First-principles data

Task: estimate the r2SCAN result for Nb14RhGa (space group Cmmm, No. 65).
Answer: real part of the dielectric constant at a wavelength of 633 nm -9.6 and dielectric loss factor ε″ at 633 nm wavelength 26

Q: What does r2SCAN give for Rh2PtGe4 (space group C2/m, No. 12)?
A: The real part of the dielectric constant at a wavelength of 633 nm is 4.9 and the dielectric loss factor ε″ at 633 nm wavelength is 21.

Q: What does r2SCAN give for Zr8In (space group I4/mmm, No. 139)?
A: The real part of the dielectric constant at a wavelength of 633 nm is -5.2 and the dielectric loss factor ε″ at 633 nm wavelength is 20.

Q: What does r2SCAN give for NbRhCu (space group I4mm, No. 107)?
A: The real part of the dielectric constant at a wavelength of 633 nm is 17 and the dielectric loss factor ε″ at 633 nm wavelength is 21.

Task: estimate the r2SCAN result for Pt3Ag2 (space group I4/mmm, No. 139).
Answer: real part of the dielectric constant at a wavelength of 633 nm -14 and dielectric loss factor ε″ at 633 nm wavelength 19

Q: What does r2SCAN give for Ba2Pt4AgIn3 (space group P-4m2, No. 115)?
A: The real part of the dielectric constant at a wavelength of 633 nm is -6.0 and the dielectric loss factor ε″ at 633 nm wavelength is 12.

Task: estimate the r2SCAN result for Ni3AuP8 (space group R-3).
Answer: real part of the dielectric constant at a wavelength of 633 nm 20 and dielectric loss factor ε″ at 633 nm wavelength 25

Q: What does r2SCAN give for ScZrPd14 (space group P4/mmm, No. 123)?
A: The real part of the dielectric constant at a wavelength of 633 nm is 3.7 and the dielectric loss factor ε″ at 633 nm wavelength is 23.

Q: What does r2SCAN give for Y3NiPt2 (space group P21/m, No. 11)?
A: The real part of the dielectric constant at a wavelength of 633 nm is -2.5 and the dielectric loss factor ε″ at 633 nm wavelength is 17.

Task: estimate the r2SCAN result for Ba2RhAu3In4 (space group P-4m2, No. 115).
Answer: real part of the dielectric constant at a wavelength of 633 nm -10 and dielectric loss factor ε″ at 633 nm wavelength 15

Task: estimate the r2SCAN result for Ba2Pd (space group I41/amd, No. 141).
Answer: real part of the dielectric constant at a wavelength of 633 nm -3.1 and dielectric loss factor ε″ at 633 nm wavelength 7.7

Q: What does r2SCAN give for HfZr3Sb4 (space group R3, No. 146)?
A: The real part of the dielectric constant at a wavelength of 633 nm is 7.3 and the dielectric loss factor ε″ at 633 nm wavelength is 18.

Task: estimate the r2SCAN result for V3W (space group P4/mmm, No. 123).
Answer: real part of the dielectric constant at a wavelength of 633 nm 0.93 and dielectric loss factor ε″ at 633 nm wavelength 23

Task: estimate the r2SCAN result for Ti4GaC2P (space group P-6m2, No. 187).
Answer: real part of the dielectric constant at a wavelength of 633 nm 6.2 and dielectric loss factor ε″ at 633 nm wavelength 18

Task: estimate the r2SCAN result for SrAu5 (space group R32, No. 155).
Answer: real part of the dielectric constant at a wavelength of 633 nm -11 and dielectric loss factor ε″ at 633 nm wavelength 12

Task: estimate the r2SCAN result for SrNi5Si2 (space group Immm, No. 71).
Answer: real part of the dielectric constant at a wavelength of 633 nm -7.8 and dielectric loss factor ε″ at 633 nm wavelength 17

Q: What does r2SCAN give for Hf4AlC2S (space group P-6m2, No. 187)?
A: The real part of the dielectric constant at a wavelength of 633 nm is 0.44 and the dielectric loss factor ε″ at 633 nm wavelength is 16.

Task: estimate the r2SCAN+rVV10 result for CsGa2Bi2 (space group I4/mmm).
Answer: real part of the dielectric constant at a wavelength of 633 nm 6.1 and dielectric loss factor ε″ at 633 nm wavelength 14

Q: What does r2SCAN give for FeTi6N4 (space group Cmcm, No. 63)?
A: The real part of the dielectric constant at a wavelength of 633 nm is -1.3 and the dielectric loss factor ε″ at 633 nm wavelength is 21.

Q: What does r2SCAN give for Ba4ScNb3O12 (space group Im-3m, No. 229)?
A: The real part of the dielectric constant at a wavelength of 633 nm is 1.9 and the dielectric loss factor ε″ at 633 nm wavelength is 0.35.

Task: estimate the r2SCAN result for Mn3Zn5 (space group Cmmm).
Answer: real part of the dielectric constant at a wavelength of 633 nm -6.3 and dielectric loss factor ε″ at 633 nm wavelength 24

Q: What does r2SCAN give for Ba2SrPt4Sn3 (space group P-4m2, No. 115)?
A: The real part of the dielectric constant at a wavelength of 633 nm is -5.6 and the dielectric loss factor ε″ at 633 nm wavelength is 13.

Task: estimate the r2SCAN result for Ti2Co2RhIrSi2 (space group P-4m2, No. 115).
Answer: real part of the dielectric constant at a wavelength of 633 nm 20 and dielectric loss factor ε″ at 633 nm wavelength 15

Task: estimate the r2SCAN result for Ba3Al2SnSi (space group Imm2).
Answer: real part of the dielectric constant at a wavelength of 633 nm 7.7 and dielectric loss factor ε″ at 633 nm wavelength 13